First-principles data

- Sr2SnTe3 (Imm2, #44): DFT (r2SCAN) E_form -1.43 eV per atom
- magnesium chlorite (Mg(ClO2)2) (C2/m, #12): r2SCAN+rVV10 E_form -0.75 eV per atom
- PdPtBe (P4/mmm, #123): DFT (r2SCAN) E_form -0.46 eV per atom
- LaSbSe (I4/mmm, #139): r2SCAN+rVV10 E_form -1.76 eV per atom
- LiMo3Se3 (P63/m): r2SCAN+rVV10 E_form -0.67 eV per atom
- LaTaSiO6 (P312, #149): DFT (r2SCAN) E_form -3.26 eV per atom
- Sc3BSb (Pm-3m, #221): DFT (r2SCAN) E_form -0.75 eV per atom
- Sr2BN2Br (R-3m): optB86b-vdW E_form -1.53 eV per atom
- CsPt2Se3 (R-3m, #166): r2SCAN+rVV10 E_form -0.76 eV per atom
- PdCu3H (Pm-3m, #221): DFT (r2SCAN) E_form 0.03 eV per atom
- TmPtOS2Cl (P-3m1, #164): r2SCAN+rVV10 E_form -1.99 eV per atom
- Zn2Al2O5 (P2_1, #4): DFT (r2SCAN) E_form -2.51 eV per atom